Computed values

- α-cristobalite SiO$_{2}$(101) surface with 4.9 single silanol groups per nm², band of the Si-O stretch of OH bonded to Si (mixed with the motion of the slab's own bonds; 3 modes per cell) at the reacting site after the step O-HfCl3* + O → O-HfOCl2* + Cl (earlier: HfCl4 binds at O-H and loses Cl as HCl), cell area 1.6 nm²: r2SCAN+rVV10 (remark: the product may have lower forms) mean length of the stretching bonds 1.613 Å, Cartesian force constant between the bond's two atoms (along the bond) 29.0 eV/Å², share of the named motion in the band 67 %